low-density a-InGaZnO4 (ρ = 5.24 g/cm³), O atom (bonded to 1 In, 1 Ga and 1 Zn; 3.80 Å from the defect) at an O vacancy holding two H (charge +2; as one H on metal and a hydroxyl; the missing O was bonded to 2 In and 2 Zn; nearest metals Zn at 1.9 Å, Zn at 2.0 Å, In at 2.3 Å, In at 2.7 Å and Ga at 3.5 Å) / LAK on r2SCAN geometries (remark: such values missed their lab check; a learned potential made the glass) / electric quadrupole coupling constant C_Q of the O-17 nucleus: 5.21 MHz
oxygen interstitial in the subsurface region of NbSi2(10-12) (Si-terminated), 1.0 O atoms/nm², most stable site up to 2.15 Å deep / rev-vdW-DF2 / vibrational wavenumber of O in the frozen host (lowest of its three modes): 250 1/cm / second lowest of the three O normal-mode frequencies in a rigid host: 316 1/cm / largest of the three oxygen vibration frequencies in the rigid-lattice approximation: 587 1/cm
amorphous In-Ga-Zn-O (In:Ga:Zn = 1:4:1), Ga atom (neighbours O at 1.79, 1.89, 1.95, 2.04 and 2.18 Å; nearest metal Ga at 2.96 Å; 2.4 Å from the defect) at interstitial H (charge +1; as a hydroxyl; nearest metals Ga at 2.4 Å, Ga at 2.5 Å, Ga at 2.6 Å, Ga at 2.6 Å and In at 2.7 Å) / r2SCAN ΔSCF (remark: not checked against measurements; a learned potential made the glass; without the cell's charged background, about 0.2 eV higher per unit of positive charge) / ΔBE(Ga 2p) relative to the Ga mean in the defect-free film: 0.37 eV
gas-phase reaction Ge(OtBu)4 → Ge(OtBu)3 + OtBu / PBE0-D3(BJ) / Ge-O bond distance to the departing ligand in the reactant complex: 1.751 Å / total Wiberg-Mayer bond index to the leaving ligand: 0.79 / relaxed force constant (1/compliance constant) of the scissile bond: 396 N/m / q_Bader(LG), reactant (LG = leaving group): -0.63 e / vertical electronic dissociation energy (unrelaxed fragments): 399 kJ/mol